Simulation summary

Calculations on ScGeIO6 (#149) with PBEsol yield a lowest q = 0 optical phonon frequency ν_opt (minus sign if imaginary) of -35.12 cm^-1. Calculations on AuCuSb (#198) with PET-MAD-S 1.6 (machine-learned potential) yield a lowest q = 0 optical phonon frequency ν_opt (minus sign if imaginary) of 35.19 cm^-1.